DFT results

Calculations on gaseous CrF (name: chromium monofluoride) with binary-encounter-Bethe (BEB) theory on Hartree-Fock orbitals with an ωB97M-V threshold (remark: not checked against measurements; Hartree-Fock's electronic state may differ from DFT's) yield an electron-impact ionization rate coefficient (Maxwellian electrons, kT = 2 eV) of 3.3e-16 m³/s, an electron-impact ionization rate coefficient (Maxwellian electrons, kT = 3 eV) of 1.8e-15 m³/s, an electron-impact ionization rate coefficient (Maxwellian electrons, kT = 5 eV) of 8.3e-15 m³/s and an electron-impact ionization rate coefficient (Maxwellian electrons, kT = 10 eV) of 3.5e-14 m³/s.
With binary-encounter-Bethe (BEB) theory on Hartree-Fock orbitals with an ωB97M-V threshold, we obtain for gaseous AsH(vinyl) (name: hydrido(vinyl)arsenic) (remark: not checked against measurements) an electron-impact ionization rate coefficient (Maxwellian electrons, kT = 2 eV) of 4.7e-16 m³/s, an electron-impact ionization rate coefficient (Maxwellian electrons, kT = 3 eV) of 3.1e-15 m³/s, an electron-impact ionization rate coefficient (Maxwellian electrons, kT = 5 eV) of 1.7e-14 m³/s and an electron-impact ionization rate coefficient (Maxwellian electrons, kT = 10 eV) of 7.4e-14 m³/s.
Calculations on gaseous GeCl4(NHMe2) (name: tetrachloro(dimethylamine)germanium) with binary-encounter-Bethe (BEB) theory on Hartree-Fock orbitals with an ωB97M-V threshold (remark: not checked against measurements) yield an electron-impact ionization rate coefficient (Maxwellian electrons, kT = 2 eV) of 3.7e-16 m³/s, an electron-impact ionization rate coefficient (Maxwellian electrons, kT = 3 eV) of 3.6e-15 m³/s, an electron-impact ionization rate coefficient (Maxwellian electrons, kT = 5 eV) of 2.7e-14 m³/s and an electron-impact ionization rate coefficient (Maxwellian electrons, kT = 10 eV) of 1.5e-13 m³/s.
With binary-encounter-Bethe (BEB) theory on Hartree-Fock orbitals with an ωB97M-V threshold, we obtain for gaseous MoBr2(CO) (name: dibromo(carbonyl)molybdenum) (remark: not checked against measurements; Hartree-Fock's electronic state may differ from DFT's) an electron-impact ionization rate coefficient (Maxwellian electrons, kT = 2 eV) of 6.1e-16 m³/s, an electron-impact ionization rate coefficient (Maxwellian electrons, kT = 3 eV) of 4.4e-15 m³/s, an electron-impact ionization rate coefficient (Maxwellian electrons, kT = 5 eV) of 2.6e-14 m³/s and an electron-impact ionization rate coefficient (Maxwellian electrons, kT = 10 eV) of 1.2e-13 m³/s.
With binary-encounter-Bethe (BEB) theory on Hartree-Fock orbitals with an ωB97M-V threshold, we obtain for gaseous ZrF4(NH3) (name: amminetetrafluorozirconium) (remark: not checked against measurements; Hartree-Fock's electronic state may differ from DFT's) an electron-impact ionization rate coefficient (Maxwellian electrons, kT = 2 eV) of 2.3e-17 m³/s, an electron-impact ionization rate coefficient (Maxwellian electrons, kT = 3 eV) of 3.8e-16 m³/s, an electron-impact ionization rate coefficient (Maxwellian electrons, kT = 5 eV) of 4.6e-15 m³/s and an electron-impact ionization rate coefficient (Maxwellian electrons, kT = 10 eV) of 3.8e-14 m³/s.
Calculations on gaseous NbH2 (name: niobium dihydride) with binary-encounter-Bethe (BEB) theory on Hartree-Fock orbitals with an ωB97M-V threshold (remark: not checked against measurements; its ionization threshold is unsure; Hartree-Fock's electronic state may differ from DFT's) yield an electron-impact ionization rate coefficient (Maxwellian electrons, kT = 2 eV) of 6.4e-16 m³/s, an electron-impact ionization rate coefficient (Maxwellian electrons, kT = 3 eV) of 3.7e-15 m³/s, an electron-impact ionization rate coefficient (Maxwellian electrons, kT = 5 eV) of 1.8e-14 m³/s and an electron-impact ionization rate coefficient (Maxwellian electrons, kT = 10 eV) of 6.9e-14 m³/s.
Calculations on gaseous LuOF (name: fluorooxolutetium) with binary-encounter-Bethe (BEB) theory on Hartree-Fock orbitals with an ωB97M-V threshold (remark: not checked against measurements; Hartree-Fock's electronic state may differ from DFT's) yield an electron-impact ionization rate coefficient (Maxwellian electrons, kT = 2 eV) of 3.7e-16 m³/s, an electron-impact ionization rate coefficient (Maxwellian electrons, kT = 3 eV) of 2.3e-15 m³/s, an electron-impact ionization rate coefficient (Maxwellian electrons, kT = 5 eV) of 1.2e-14 m³/s and an electron-impact ionization rate coefficient (Maxwellian electrons, kT = 10 eV) of 5.4e-14 m³/s.
Calculations on gaseous SnMeF3 (name: trifluoro(methyl)tin) with binary-encounter-Bethe (BEB) theory on Hartree-Fock orbitals with an ωB97M-V threshold (remark: not checked against measurements) yield an electron-impact ionization rate coefficient (Maxwellian electrons, kT = 2 eV) of 2.9e-17 m³/s, an electron-impact ionization rate coefficient (Maxwellian electrons, kT = 3 eV) of 4.2e-16 m³/s, an electron-impact ionization rate coefficient (Maxwellian electrons, kT = 5 eV) of 4.6e-15 m³/s and an electron-impact ionization rate coefficient (Maxwellian electrons, kT = 10 eV) of 3.6e-14 m³/s.
With binary-encounter-Bethe (BEB) theory on Hartree-Fock orbitals with an ωB97M-V threshold, we obtain for gaseous CoBr(CO)2 (name: bromodicarbonylcobalt) (remark: not checked against measurements; Hartree-Fock's electronic state may differ from DFT's) an electron-impact ionization rate coefficient (Maxwellian electrons, kT = 2 eV) of 3.5e-16 m³/s, an electron-impact ionization rate coefficient (Maxwellian electrons, kT = 3 eV) of 2.6e-15 m³/s, an electron-impact ionization rate coefficient (Maxwellian electrons, kT = 5 eV) of 1.6e-14 m³/s and an electron-impact ionization rate coefficient (Maxwellian electrons, kT = 10 eV) of 7.7e-14 m³/s.
Calculations on gaseous Mn(CO)3 (name: tricarbonylmanganese) with binary-encounter-Bethe (BEB) theory on Hartree-Fock orbitals with an ωB97M-V threshold (remark: not checked against measurements; Hartree-Fock's electronic state may differ from DFT's) yield an electron-impact ionization rate coefficient (Maxwellian electrons, kT = 2 eV) of 6.9e-16 m³/s, an electron-impact ionization rate coefficient (Maxwellian electrons, kT = 3 eV) of 3.3e-15 m³/s, an electron-impact ionization rate coefficient (Maxwellian electrons, kT = 5 eV) of 1.5e-14 m³/s and an electron-impact ionization rate coefficient (Maxwellian electrons, kT = 10 eV) of 6.7e-14 m³/s.
With binary-encounter-Bethe (BEB) theory on Hartree-Fock orbitals with an ωB97M-V threshold, we obtain for gaseous AlMe(OSiH3) (name: methyl(siloxo)aluminium) (remark: not checked against measurements) an electron-impact ionization rate coefficient (Maxwellian electrons, kT = 2 eV) of 6.2e-16 m³/s, an electron-impact ionization rate coefficient (Maxwellian electrons, kT = 3 eV) of 3.5e-15 m³/s, an electron-impact ionization rate coefficient (Maxwellian electrons, kT = 5 eV) of 1.9e-14 m³/s and an electron-impact ionization rate coefficient (Maxwellian electrons, kT = 10 eV) of 8.7e-14 m³/s.
With binary-encounter-Bethe (BEB) theory on Hartree-Fock orbitals with an ωB97M-V threshold, we obtain for gaseous RuO3F2 (name: difluorotrioxoruthenium) (remark: not checked against measurements; its ionization threshold is unsure; Hartree-Fock's electronic state may differ from DFT's; spin-contaminated) an electron-impact ionization rate coefficient (Maxwellian electrons, kT = 2 eV) of 1.4e-17 m³/s, an electron-impact ionization rate coefficient (Maxwellian electrons, kT = 3 eV) of 2.7e-16 m³/s, an electron-impact ionization rate coefficient (Maxwellian electrons, kT = 5 eV) of 3.5e-15 m³/s and an electron-impact ionization rate coefficient (Maxwellian electrons, kT = 10 eV) of 3.1e-14 m³/s.
Calculations on gaseous PI (name: phosphorus monoiodide) with binary-encounter-Bethe (BEB) theory on Hartree-Fock orbitals with an ωB97M-V threshold (remark: not checked against measurements) yield an electron-impact ionization rate coefficient (Maxwellian electrons, kT = 2 eV) of 6.1e-16 m³/s, an electron-impact ionization rate coefficient (Maxwellian electrons, kT = 3 eV) of 4e-15 m³/s, an electron-impact ionization rate coefficient (Maxwellian electrons, kT = 5 eV) of 2.1e-14 m³/s and an electron-impact ionization rate coefficient (Maxwellian electrons, kT = 10 eV) of 8.6e-14 m³/s.
With binary-encounter-Bethe (BEB) theory on Hartree-Fock orbitals with an ωB97M-V threshold, we obtain for gaseous PdBr (name: palladium monobromide) (remark: not checked against measurements; its ionization threshold is unsure; Hartree-Fock's electronic state may differ from DFT's) an electron-impact ionization rate coefficient (Maxwellian electrons, kT = 2 eV) of 5.7e-16 m³/s, an electron-impact ionization rate coefficient (Maxwellian electrons, kT = 3 eV) of 3.8e-15 m³/s, an electron-impact ionization rate coefficient (Maxwellian electrons, kT = 5 eV) of 2e-14 m³/s and an electron-impact ionization rate coefficient (Maxwellian electrons, kT = 10 eV) of 8.7e-14 m³/s.
With binary-encounter-Bethe (BEB) theory on Hartree-Fock orbitals with an ωB97M-V threshold, we obtain for gaseous HI (name: hydrogen iodide) (remark: not checked against measurements) an electron-impact ionization rate coefficient (Maxwellian electrons, kT = 2 eV) of 3.1e-16 m³/s, an electron-impact ionization rate coefficient (Maxwellian electrons, kT = 3 eV) of 2.3e-15 m³/s, an electron-impact ionization rate coefficient (Maxwellian electrons, kT = 5 eV) of 1.3e-14 m³/s and an electron-impact ionization rate coefficient (Maxwellian electrons, kT = 10 eV) of 5.4e-14 m³/s.
With binary-encounter-Bethe (BEB) theory on Hartree-Fock orbitals with an ωB97M-V threshold, we obtain for gaseous GeH2Et2 (name: diethylgermane) (remark: not checked against measurements) an electron-impact ionization rate coefficient (Maxwellian electrons, kT = 2 eV) of 2.9e-16 m³/s, an electron-impact ionization rate coefficient (Maxwellian electrons, kT = 3 eV) of 2.7e-15 m³/s, an electron-impact ionization rate coefficient (Maxwellian electrons, kT = 5 eV) of 1.9e-14 m³/s and an electron-impact ionization rate coefficient (Maxwellian electrons, kT = 10 eV) of 1e-13 m³/s.